Crystal  Case  Functional  Remark  Result
amorphous InGaZnO4  Zn atom (bonded to 5 O; 2.54 Å from the defect) at interstitial H (charge +1; as a hydroxyl; nearest metals Ga at 2.5 Å, Zn at 2.5 Å, Zn at 2.7 Å, Ga at 2.7 Å and Ga at 2.8 Å)  LAK on r2SCAN geometries  such values missed their lab check; a learned potential made the glass; includes a lasting rearrangement of the glass  ⁶⁷Zn C_Q -12.0 MHz
amorphous In-Zn-O with In:Zn = 1:3  Zn atom (bonded to 4 O; 2.74 Å from the defect) at interstitial H (charge -1; as H on metal; nearest metals Zn at 1.6 Å, Zn at 1.7 Å, In at 2.7 Å, Zn at 2.7 Å and In at 2.8 Å)  r²SCAN  such values missed their lab check; a learned potential made the glass; usually not the lowest form at this charge; the sign means little, as η is near 1  ⁶⁷Zn C_Q 26.6 MHz; electric field gradient asymmetry parameter 0.94